First-principles data

FeMn₃Ge₂(010) surface in Ibam, no. 72 | DFT (r2SCAN) | work function 4.14 eV
AlNi₄Fe₃(112) surface in I4/mmm, no. 139 | DFT (r2SCAN) | work function 4.43 eV
CsCl-type AlDy(221) surface | DFT (r2SCAN) | work function 3.37 eV
InY₂(001) surface in P6₃/mmc, no. 194 | DFT (r2SCAN) | work function 2.80 eV
Zr3SiC in Cmcm, (010) surface | DFT (r2SCAN) | work function 4.51 eV
Sn₂Y(131) surface in Cmcm, no. 63 | DFT (r2SCAN) | work function 3.85 eV
HfPd₂₃Sr₈O₃₂(100) surface in I4̄m2, no. 119 | DFT (r2SCAN) | work function 3.51 eV
D019 MoRh3 in P63/mmc, (30-31) surface | DFT (r2SCAN) | work function 4.87 eV
Fe2HfAl in Fm-3m, (210) surface | DFT (r2SCAN) | work function 3.99 eV
MnNiAl2 in I4/mmm, (100) surface | DFT (r2SCAN) | work function 4.63 eV
Sc₂LaSi₄(110) surface in Immm, no. 71 | DFT (r2SCAN) | work function 3.79 eV
Ga₅CuO₈(100) surface in F4̄3m, no. 216 | r2SCAN+rVV10 | work function 3.77 eV
cubic Laves phase LaAl2 in Fd-3m, (311) surface | DFT (r2SCAN) | work function 3.22 eV
ZrHf₄C₄(201) surface in C2/m, no. 12 | DFT (r2SCAN) | work function 3.35 eV
AlReSc(031) surface in Imma, no. 74 | DFT (r2SCAN) | work function 3.85 eV
MnPt₂Si(110) surface in Cmcm, no. 63 | DFT (r2SCAN) | work function 4.01 eV
AlNi₂CoSi₅(310) surface in C2/c, no. 15, non-spin-polarized | DFT (r2SCAN) | work function 4.91 eV
Ni₂TaTeSe(001) surface in Pnma, no. 62, non-spin-polarized | r2SCAN+rVV10 | work function 4.65 eV
GaSmCa(0001) surface in P6₃/mmc, no. 194 | DFT (r2SCAN) | work function 2.49 eV
Ag₂Sc(110) surface in I4/mmm, no. 139 | r2SCAN+rVV10 | work function 4.17 eV
Nb4GaB in Cmcm, (111) surface | DFT (r2SCAN) | work function 4.46 eV
CeRh2Au in Fm-3m, (311) surface | DFT (r2SCAN) | work function 3.37 eV
AgLaSi₂(061) surface in Cmcm, no. 63 | DFT (r2SCAN) | work function 3.76 eV
Ir₄Co(100) surface in I4/m, no. 87 | DFT (r2SCAN) | work function 5.00 eV